| Compound | System | Functional | Remark | Free-surface segregation energy from a substitutional site in bulk WSi2 (negative if bound), solute on the WSi2 fracture surface [eV] |
|---|---|---|---|---|
| substitutional Cu on Si sites at the WSi2(110)/TiN(111) interface (tetragonal WSi2, Ti-terminated TiN) | Γ = 1/0.71 atoms/nm², 4:9 interface supercell, twisted by 0.2°, TiN lattice strained 1.2% and 0.4% | r2SCAN | not checked against measurements; an idealized interface, with no sites tried inside the TiN; the conductor would break within itself first | -0.44 |